| crystal | theory | remark | result |
|---|---|---|---|
| hexagonal C(0001)/tetragonal ZrSiO4(100) junction | r²SCAN+rVV10 | this method failed a lab check: work of separation | work of separation 0.33 J/m² |
| rhombohedral NiS(11-20)/tetragonal Ta2Se(001) junction | r²SCAN+rVV10 | - | work of separation 0.51 J/m²; shortest distance across 2.98 Å; contact potential 2.00 eV |
| cubic TiIr3(100)/cubic GaSb(100) junction | r²SCAN+rVV10 | this method failed a lab check: work of separation | work of separation 3.42 J/m² |
| cubic Mo3Ga(110)/rhombohedral RhF3(10-14) junction | r²SCAN+rVV10 | this method failed a lab check: work of separation | work of separation 3.90 J/m² |
| hexagonal MoP(10-11)/tetragonal LaOF(001) junction | r²SCAN+rVV10 | this method failed a lab check: work of separation | work of separation 1.35 J/m² |
| cubic HoHg(111)/rhombohedral Bi(0001) junction | r²SCAN+rVV10 | - | work of separation 1.79 J/m²; shortest distance across 3.06 Å; contact potential -1.27 eV |
| orthorhombic BaTiO3(100)/cubic PbTiO3(100) junction | r²SCAN+rVV10 | - | work of separation 2.53 J/m²; shortest distance across 2.02 Å; interface dipole -3.27 eV |
| P63/mmc Co(0001) on R-3m CsICl2(12-32) | r²SCAN+rVV10 | this method failed a lab check: work of separation | work of separation 1.20 J/m² |
| rhombohedral Bi2Se3(0001)/orthorhombic LaOS(110) junction | r²SCAN+rVV10 | - | work of separation 0.37 J/m²; shortest distance across 3.14 Å; interface dipole 0.92 eV |
| cubic MgAl2O4(111)/orthorhombic Zn2PN3(100) junction | r²SCAN+rVV10 | - | work of separation 2.62 J/m²; shortest distance across 1.82 Å; interface dipole -1.96 eV |
| cubic PrMg2(100)/orthorhombic BaCu4S3(021) junction | r²SCAN+rVV10 | this method failed a lab check: work of separation | work of separation 2.18 J/m² |
| I41/amd YSi2(001) on I4/mcm Ni2B(101) | r²SCAN+rVV10 | - | work of separation 4.39 J/m²; shortest distance across 2.10 Å; contact potential -0.45 eV |
| monoclinic TaSb2(001)/orthorhombic Fe3Al2Si4(010) junction | r²SCAN+rVV10 | - | work of separation 3.68 J/m²; shortest distance across 2.52 Å; contact potential -0.20 eV |
| hexagonal CdS(10-10)/tetragonal BaTe3(100) junction | r²SCAN+rVV10 | - | work of separation 0.31 J/m²; shortest distance across 2.79 Å; interface dipole 0.27 eV |
| tetragonal HfO2(100)/orthorhombic YF3(010) junction | r²SCAN+rVV10 | - | work of separation 1.34 J/m²; shortest distance across 2.04 Å; interface dipole -1.30 eV |
| CuPd(110) on HfO2(111) (baddeleyite structure) | r²SCAN+rVV10 | this method failed a lab check: a work of adhesion's change between two substrates | work of separation 1.29 J/m²; work of adhesion (at most twice the metal's surface energy) 1.29 J/m²; contact angle 110 degrees |
| orthorhombic Cu2HgSiSe4(110)/orthorhombic InGaN2(110) [wurtzite (10-10)] junction | r²SCAN+rVV10 | - | work of separation 0.74 J/m²; shortest distance across 1.97 Å; interface dipole 0.45 eV |
| monoclinic MoO2(100)/orthorhombic BiNbO4(010) junction | r²SCAN+rVV10 | this method failed a lab check: work of separation | work of separation 1.28 J/m² |
| Fd-3m LaMg2(100) on Pm-3m ScAl3(100) | r²SCAN+rVV10 | - | work of separation 2.03 J/m²; shortest distance across 2.83 Å; contact potential -1.54 eV |
| cubic LaMg3(110)/cubic La2Zr2O7(110) junction | r²SCAN+rVV10 | this method failed a lab check: work of separation | work of separation 0.96 J/m² |
| P63/mmc Ti(0001) on P-3c1 Mg4Ta2O9(0001) | r²SCAN+rVV10 | this method failed a lab check: work of separation | work of separation 2.26 J/m² |
| cubic PdSb2(100)/hexagonal VP(10-10) junction | r²SCAN+rVV10 | - | work of separation 1.21 J/m²; shortest distance across 2.54 Å; contact potential -0.04 eV |
| rhombohedral YOF(0001)/tetragonal BiOBr(001) junction | r²SCAN+rVV10 | - | work of separation 0.22 J/m²; shortest distance across 2.95 Å; interface dipole 0.16 eV |
| P63/mmc MgMoN2(10-12) on P-4m2 Ga2AsP(100) [zincblende (110)] | r²SCAN+rVV10 | - | work of separation 1.42 J/m²; shortest distance across 1.64 Å; interface dipole 0.44 eV |